Simulation summary

formula & symmetry & case & functional & remark & result \\
\hline
W3Ag & P2/m & biaxially strained by +0.5% in the (001) plane & PBE & - & d_max from Ag to its first coordination shell 3.230 Å; ε⊥ (normal to the (001) plane) -0.625 % \\
TiNbO4 & I-4m2 & - & SevenNet-0 (machine-learned potential) & - & relative energy vs. the I41/a polymorph -72.09 meV atom⁻¹ \\
ordered PbHf0.5Ti0.5O3 & Pmm2 & - & BLYP & - & calculated electronic band gap 2.46 eV \\
CrSBr & Pmmn & non-spin-polarized & rev-vdW-DF2 & - & energy relative to the FM-initialized state 888.8 meV per Cr atom \\
ordered Hf0.75Zr0.25Se2 & P-4m2 & - & HSE06@PBE & - & calculated electronic band gap 0.90 eV \\
KLuS2 & R-3m & - & PET-MAD-S 1.6+D3(BJ) (machine-learned potential) & - & GH 34.23 GPa; polycrystalline Young's modulus (Hill) 84.00 GPa; elastic modulus C11 106.6 GPa; elastic modulus C12 25.67 GPa; elastic modulus C13 28.52 GPa; elastic modulus C33 84.62 GPa \\
ordered W0.25Mo0.75Te2 & Imm2 & - & r²SCAN+rVV10 & doubtful: it includes the strain energy of another functional's geometry & enthalpy of formation -0.23 eV per atom \\
Ti3HfCN3 & R3m & biaxially strained by +2% in the (0001) plane & optB88-vdW & - & mean atomic volume 10.6 Å3/atom \\
AuAgCd6 & R-3m & - & PBE & - & mean atomic volume 20.8 Å3/atom \\
ordered Si0.5Ge0.5 & Cm & - & r2SCAN & - & mean atomic volume 21.3 Å3/atom \\
PtS2 & - & two-dimensional (2D) nanosheet, at the lattice parameters of PtSe2 & PW91 & - & softest optical mode frequency at q = 0 (negative if unstable) 262.5 1/cm \\
Li3Ni3TeO8 & R-3m & biaxially strained by -1.6% in the (0001) plane & PBEsol & - & DOS near EF (about ±0.4 eV) 0.237 states/eV per atom; spin polarization near the Fermi level 78.45 %; maximum spin magnetic moment on a single atom 1.264 μB; strain energy per atom 5.498 meV atom⁻¹; half-trace of the in-plane stress tensor (compression negative) -5.277 GPa \\